DFT results

formula & system & theory & density of electronic states g(E) within roughly 0.4 eV on either side of the Fermi level [states/eV per atom] \\
\hline
L12 TaRh3 & magnesium on the tantalum site (MgTa), 1 of 8 replaced & v2-sregTM & 0.661 \\